First-principles data

| formula | system | theory | remark | result |
|---|---|---|---|---|
| amorphous In-Ga-Zn oxide (In:Ga:Zn = 5:1:6) | O atom (bonded to 3 In and 1 Zn at 2.05 to 2.37 Å), defect-free, quenched sample 5 | HSE06 on r2SCAN geometries | such values missed their lab check; a learned potential made the glass | oxygen-17 quadrupolar coupling C_Q 2.34 MHz |
| In-Ga-O in the amorphous phase (In:Ga at. ratio 2:1) | O atom (bonded to 3 In; 3.93 Å from the defect) at interstitial H (charge -1; as H on metal; nearest metals In at 1.8 Å, In at 2.0 Å, In at 2.1 Å, Ga at 3.2 Å and In at 3.5 Å) | HSE06 on r2SCAN geometries | such values missed their lab check; a learned potential made the glass; usually not the lowest form at this charge | oxygen-17 quadrupolar coupling C_Q 5.56 MHz |
| Ga-Zn-O in the amorphous phase (Ga:Zn at. ratio 1:5) | O atom (bonded to 1 Ga and 2 Zn; 3.79 Å from the defect) at an O vacancy with one H 2.8 Å away (charge -1; as H on metal; the missing O was bonded to 1 Ga and 2 Zn; the metals nearest to the vacant site are Zn at 1.5 Å, Ga at 1.6 Å, Zn at 1.9 Å, Zn at 3.2 Å and Zn at 3.5 Å) | LAK on r2SCAN geometries | such values missed their lab check; a learned potential made the glass; metals trap two of the electrons, and in HSE06 such forms are almost never as stable as charge +1 | oxygen-17 quadrupolar coupling C_Q 5.26 MHz |
| In-Ga-O in the amorphous phase (In:Ga at. ratio 3:1) | O atom (neighbours In at 2.09 Å (which has 5 O), In at 2.16 Å (6 O), In at 2.21 Å (5 O); 2.58 Å from the defect) at interstitial H (charge -1; as H on metal; nearest metals In at 1.7 Å, In at 2.0 Å, In at 3.0 Å, In at 3.3 Å and In at 3.4 Å) | HSE06 on r2SCAN geometries | such values missed their lab check; a learned potential made the glass; usually not the lowest form at this charge | oxygen-17 quadrupolar coupling C_Q 4.68 MHz; η (EFG) 0.43 |
| amorphous Ga-Zn oxide (Ga:Zn = 1:2) | O atom (bonded to 4 Zn; 2.97 Å from the defect) at an O vacancy (charge 0; the missing O was bonded to 1 Ga and 2 Zn; nearest metals Zn at 1.6 Å, Zn at 1.6 Å, Ga at 1.6 Å, Zn at 3.3 Å and Zn at 3.4 Å) | HSE06 on r2SCAN geometries | such values missed their lab check; a learned potential made the glass | oxygen-17 quadrupolar coupling C_Q -2.34 MHz |
| amorphous In-Ga-Zn oxide (In:Ga:Zn = 3:2:1) | O atom (bonded to 3 In; 3.15 Å from the defect) at interstitial H (charge -1; as H on metal; nearest metals In at 1.8 Å, In at 2.2 Å, Zn at 2.8 Å, In at 3.2 Å and Ga at 3.4 Å) | r2SCAN meta-GGA | such values missed their lab check; a learned potential made the glass; usually not the lowest form at this charge | oxygen-17 quadrupolar coupling C_Q 5.89 MHz; η (EFG) 0.12 |
| amorphous In-Ga-Zn oxide (In:Ga:Zn = 1:4:1) | O atom (bonded to 2 Ga and 1 Zn; 2.83 Å from the defect) at an O vacancy (charge 0; the missing O was bonded to 2 Ga and 1 Zn; nearest metals Ga at 1.5 Å, Ga at 1.6 Å, Zn at 2.2 Å, Zn at 3.6 Å and Zn at 3.6 Å) | HSE06 on r2SCAN geometries | such values missed their lab check; a learned potential made the glass | oxygen-17 quadrupolar coupling C_Q 4.90 MHz |
| amorphous indium gallium zinc oxide with an atomic ratio of In:Ga:Zn = 2:1:3 | O atom (bonded to 3 In and 2 Zn; 2.92 Å from the defect) at interstitial H (charge +1; as a hydroxyl; nearest metals In at 2.5 Å, Zn at 2.6 Å, In at 2.6 Å, Zn at 2.7 Å and Zn at 2.8 Å) | r2SCAN meta-GGA | such values missed their lab check; a learned potential made the glass | oxygen-17 quadrupolar coupling C_Q -2.16 MHz; η (EFG) 0.89 |